First-principles data

| compound | case | theory | remark | result |
|---|---|---|---|---|
| GaEt3 on bare Al(111) | coverage 0.91 per nm², reacted: split into GaC4H10 (on Al) and C2H5 (on Al), 1 Ga-C bond opened | rev-vdW-DF2 | the same calculation in r2SCAN+rVV10 missed its lab check; other products may be lower | reactive adsorption energy from the gas (negative if exothermic) -1.07 eV |
| rutile SnO₂ | F(O)–N(O) center, charge +1, spin 1/2, about C2v symmetry, nucleus: O with 3 Sn at 2.01 to 2.06 Å, 3.27 Å from the atom with the most spin, mean of 2 alike | r²SCAN on HSE06 geometries | - | quadrupole coupling eQVzz/h of ¹⁷O 6.12 MHz; net spin on the atom (in its Voronoi cell) -0.003 electrons |
| 4H-SiC | Ti(Si)–V(Si) center, on the hexagonal site of Si and the quasi-cubic site of Si, net spin 2 μB at charge 0 and 3 μB at charge -1, in a metastable form at charge 0 | HSE06 + one-dimensional multiphonon theory | the same atoms are lower as another defect; may be a broken-symmetry spin state; the spin is unsure; the pair isn't bound at some charges; other routes probably dominate; such values missed their lab check badly, and real capture can be far faster | direct multiphonon capture cross-section at 300 K (hole capture at charge -1) 2.3e-18 cm²; direct multiphonon capture cross-section at 150 K (hole capture at charge -1) 3.2e-18 cm²; direct multiphonon capture cross-section at 450 K (hole capture at charge -1) 2.8e-18 cm²; direct multiphonon capture coefficient at 300 K (hole capture at charge -1) 2.1e-11 cm³/s; activation energy of the capture cross-section near 300 K (hole capture at charge -1) 0.00 eV |
| amorphous indium scandium oxide (In:Sc = 5:1 in atomic ratio) with interstitial hydrogen | mean over sites, Fermi level at the conduction band minimum, against ½H2 | HISS | a learned potential made the glass; not checked against measurements | formation energy (charge +1) -0.56 eV; formation energy (charge -1, counting only the hydride at -1) 0.81 eV |